[r2SCAN meta-GGA] tetragonal GaIn₂YN₄ in P4̄2m: static dielectric constant = 12.2
[r2SCAN meta-GGA] orthorhombic ordered SrS₀.₂₅Se₀.₇₅ in Cmmm: static dielectric constant = 10.6
[r2SCAN+D3(BJ)] cubic IrNaCs₂Cl₆ in Fm3̄m, uniaxial strain ∥ [110]: +1.6%, transverse dimensions constant: static dielectric constant = 6.1
[r2SCAN meta-GGA] orthorhombic Al₂CaTe₄ in Cccm: static dielectric constant = 13.5